DFT results

When Ca5MgSe6 [P-62m] is calculated with HSE06, the lattice constant a is 8.541 Å, the lattice constant c is 5.853 Å, the density is 3.137 g/cm³ and the mean distance to the nearest neighbour is 2.787 Å.

When tetragonal Lu2GeO2 [#139] is calculated with MACE-MPA-0 (machine-learned potential), the lowest optical phonon at the zone centre (negative if imaginary) is 40.84 cm⁻¹.

When orthorhombic AlAsO4 [#20] (biaxial ε∥ = -2%, (001) plane) is calculated with HSEsol, the calculated band gap is 6.2 eV.

When orthorhombic TaNiGa [#63] is calculated with EV93, the density of states within about 0.2 eV of the Fermi level is 0.420 states/eV per atom.

When cubic RhBiSe [#198] (biaxial ε∥ = +3%, (111) plane) is calculated with SevenNet-l3i5 (machine-learned potential), the energy relative to the unstrained cell is 14.76 meV/atom and the mean in-plane stress, positive in tension is 3.516 GPa.

We ran HSE06 on Cs2PdH6 [Fm-3m] and found that its volume is 21 Å³ per atom.

We ran HSE06 on Nb8Sn3AuC4 [Imm2] (at 1.5 GPa) and found that its density of states within about 0.4 eV of the Fermi level is 0.386 states/eV per atom.

When Cd3ZnSTeSe2 [Amm2] is calculated with PET-OMAD-S (machine-learned potential), the volume is 27 Å³ per atom.

When VSnS3Se [Ima2] is calculated with PBEsol, the lowest optical phonon at the zone centre (negative if imaginary) is 21.61 cm⁻¹.

We ran PBEsol+DMFT on rhombohedral Y4Ni2ZnGa [#166] and found that its largest lasting moment of a d shell in the paramagnet is 0.131 μB, its largest instantaneous moment of a d shell is 1.030 μB and its mass enhancement of the quasiparticles is 1.202.

We ran PBEsol on tetragonal FePt3 [#139] (biaxial ε∥ = +1.5%, (001) plane) and found that its strain normal to the (001) plane is -1.831 %.

We ran r2SCAN on Pd3Au2Ga2 [C2/m] (-3% uniaxial strain along [001], other dimensions held) and found that its density of states within about 0.2 eV of the Fermi level is 0.317 states/eV per atom, its energy relative to the unstrained cell is 6.790 meV/atom and its uniaxial stress, positive in tension is -5.176 GPa.